We ran SCAN on rutile F2Zn and found that its bulk elastic modulus is 124 GPa. When F2Zn (P42/mnm) is measured, the bulk modulus is 105.15 GPa (rutile, 296 K, adiabatic, Hill average from single-crystal elastic constants, ultrasonic pulse).
When rhombohedral N4Th3 in R-3m is calculated with DFT-PBEsol, the heat of formation is -1.69 eV atom⁻¹. When it is measured, the formation enthalpy is -1290 kJ/mol (298 K).